At the HSE level, N on O's site next to interstitial H in monoclinic ZrO2 in P21/c (charge +1, spin 1/2, on the O site with 3 Zr at a mean 2.09 Å, about C1 symmetry, nucleus: Zr with 6 O at 2.10 to 2.22 Å, 1 N at 2.22 Å and 1 H at 2.38 Å, 2.22 Å from the atom with the most spin) (remark: this charge is never the stable one; the isotropic part is numerically unsure by about 3 MHz; the isotropic part lacks core polarization) shows a principal ⁹¹Zr hyperfine value (smallest in size) of 1.13 MHz, a principal ⁹¹Zr hyperfine value (middle in size) of 5.41 MHz and a principal ⁹¹Zr hyperfine value (largest in size) of 6.17 MHz.
According to HSE, a vacancy on the oxygen sublattice in monoclinic hafnium zirconate in No. 7 (polar orthorhombic phase, Hf and Zr in alternate (001) planes, charge +1, spin 1/2, on the O site with 1 Hf and 2 Zr at a mean 2.11 Å, about C1 symmetry, nucleus: Zr with 6 O at 2.01 to 2.25 Å, 3.94 Å from the atom with the most spin) (remark: the isotropic part is numerically unsure by about 3 MHz; the isotropic part lacks core polarization) has a principal ⁹¹Zr hyperfine value (smallest in size) of -18.6 MHz, a principal ⁹¹Zr hyperfine value (middle in size) of -20.9 MHz and a principal ⁹¹Zr hyperfine value (largest in size) of -45.0 MHz.